| formula | space group | system | functional | remark | Bader charge of the Li atom (defect charge +4) [e] |
|---|---|---|---|---|---|
| Ga3AlP4 | P-43m | Li on Ga's site, an ordered alloy | DFT-r2SCAN | this charge state isn't settled | 0.87 |